Calculated properties

With AM05, we obtain for Sc2AlNbO7 (C2/m) (C2/m order with 0% unlike pairs) (remark: doubtful: it includes the strain energy of another functional's geometry) an energy relative to the Cm ordering of 82.50 meV per atom.
With DFT (PBEsol), we obtain for ilmenite-type O₃TiZn (R-3, no. 148) (+0.5% strain applied along the [0001] axis) an atomic volume of 10.3 Å3/atom.
With DFT-LDA, we obtain for AlAuMn₂ (P4/mmm, no. 123) a ΔE_f of 0.01 eV/atom.
With N12, we obtain for NaCaSb (F-43m) an orientationally averaged effective hole mass (harmonic average) of 1.841 m₀ and a median optical excitation energy of 3.420 eV.